DFT-r2SCAN gives Ba$_{2}$HfSe$_{4}$ in I4/mmm an atomic volume of 31.3 Å³/atom.